crystal & functional & shortest bond from adsorbate C to surface Pt [Å] & shortest bond from adsorbate O to surface Pt [Å] & longest C-C bond length within the adsorbate [Å] & longest C-H bond length within the adsorbate [Å] & C-O bond length within the adsorbate [Å] \\
\hline
CCHCHCHO adsorbed on Pt(111) & rev-vdW-DF2 & 1.97 & 2.17 & 1.50 & 1.11 & 1.28 \\